DFT results

| formula | space group | theory | mixing energy relative to CdS and ZnS in the P63mc structure [meV/atom] |
|---|---|---|---|
| hexagonal Zn3CdS4 | P6_3mc, #186 | r2SCAN+D3(BJ)-ATM | 10.55 |